{"compound": "monoclinic SrAsH", "space_group": "P2₁/m, no. 11", "method": "r²SCAN", "mean atomic volume [A^3/atom]": 22.4}